First-principles data

| Formula | Space group | Functional | ΔEf [eV atom⁻¹] |
|---|---|---|---|
| BaCa2Mg | P4mm | r²SCAN | 0.0 |